Computed values

crystal; system; functional; remark; result
amorphous indium-zinc oxide (1:3 In:Zn); hydroxyl's O at interstitial H (charge +1); r2SCAN ΔSCF; "a learned potential made the glass; without the cell's charged background, about 0.2 eV higher per unit of positive charge; some sites include a lasting rearrangement of the glass"; "core-level O 1s binding-energy shift (relative to its element's mean in the defect-free film, mean over 31 sites) 1.46 eV; core-level O 1s binding-energy shift (relative to its element's mean in the defect-free film, lowest of 31 sites) 0.79 eV; core-level O 1s binding-energy shift (relative to its element's mean in the defect-free film, highest of 31 sites) 2.58 eV; core-level O 1s binding-energy shift (relative to its element's mean in the defect-free film, mean over the 6 sites where it's bonded to 2 In and 1 Zn) 1.40 eV; core-level O 1s binding-energy shift (relative to its element's mean in the defect-free film, mean over the 4 sites where it's bonded to 1 In and 1 Zn) 0.90 eV; core-level O 1s binding-energy shift (relative to its element's mean in the defect-free film, mean over the 8 sites where it's bonded to 1 In and 2 Zn) 1.73 eV"
amorphous indium gallium zinc oxide with an atomic ratio of In:Ga:Zn = 1:2:1; O atom (neighbours Ga at 1.84 Å (which has 4 O), Zn at 1.91 Å (4 O), In at 2.15 Å (5 O)), quenched sample no. 6, free of defects; r2SCAN ΔSCF; "not checked against measurements; a learned potential made the glass"; core-level O 1s binding-energy shift (relative to its element's mean in the defect-free film) 0.07 eV